ordered Ga0.8Al0.2As (I-4) (+1% biaxial strain in the (001) plane) was studied in SCAN, where its average volume per atom equals 23 Å³/atom.
PtV3B4 (Pmmm) was studied in LAK (remark: doubtful: it includes the strain energy of another functional's geometry), where its formation energy from the elements equals -0.7 eV per atom.
ZnAl2O4 (Cmcm) was studied in GW (G₀W₀@r2SCAN), where its calculated direct band gap equals 6.388 eV.
Au3NiMn2 (Cmmm) (on the lattice of Mn2PdAu3) was studied in PBEsol, where its average nearest-neighbor distance equals 2.775 angstrom and its average nearest-neighbor distance at the 12-coordinate Ni site equals 2.784 angstrom.
PtZr2S2Se4 (P3m1) was studied in r2SCAN+rVV10, where its hole effective mass (harmonic mean over directions) equals 0.301 m₀.
Be2Sn3Se3Te2 (R3m) (at 4 GPa) was studied in MS-PBEl, where its electronic DOS in a window of about ±0.2 eV centered on the Fermi energy equals 0.239 states/eV per atom.
Within r2SCAN+rVV10, InZr2N (P63/mmc) (-1.6% biaxial strain in the (0001) plane) is found to have an electronic DOS in a window of about ±0.2 eV centered on the Fermi energy of 0.380 states/eV per atom, a strain energy per atom of 7.261 meV/atom and a direction-averaged in-plane stress σip (positive for tension) of -4.463 GPa.
SnAg3Ni12 (P4/mmm) was studied in r2SCAN (remark: doubtful), where its average volume per atom equals 12 Å³/atom.
Within LDA, Fe3MnC4 (Pmm2) (on the lattice of MnFe3B4) (remark: doubtful: a control may not isolate what it is meant to, or may not be quite as described) is found to have an electronic DOS in a window of about ±0.2 eV centered on the Fermi energy of 0.628 states/eV per atom, a spin polarisation near the Fermi level of -23.35 %, a maximum atom-resolved spin moment of 1.409 μ_B, a magnetocrystalline anisotropy K per atom (K > 0 for an easy axis) of 0.024 meV/atom, a magneto-crystalline anisotropy energy (MAE) per volume (positive values favour an easy axis) of 0.518 MJ/m³ and an orbital contribution to the magnetic moment of the most magnetic element of -0.009 μ_B.
In experiments on Cr2NiS4 (C2/m), the ordered moment is 2 μB (monoclinic, for Cr, neutron diffraction). Within r2SCAN, Cr2NiS4 (C2/m) is found to have an electronic DOS in a window of about ±0.2 eV centered on the Fermi energy of 0.544 states/eV per atom, a spin polarisation near the Fermi level of -20.11 % and a maximum atom-resolved spin moment of 2.869 μ_B.
Within RPA@r2SCAN, TiTa2C (Cmmm) is found to have a formation energy from the elements of -0.4 eV per atom.
Within MACE-MPA-0 (machine-learned potential), AlFeO4 (P21/c) (remark: not the ground state) is found to have an average volume per atom of 10 Å³/atom.